First-principles data

With MACE-MPA-0 (machine-learned potential), we obtain for scheelite-type strontium tungstate (uniaxially strained by -0.75% along [110]) an elastic strain energy of 0.237 meV/atom and a σ_uniaxial (tensile > 0) of -0.649 GPa.
Calculations on Pb5Se4Te (space group R-3m) with DFT-HSE06 yield a calculated VBM–CBM gap of 0.85 eV.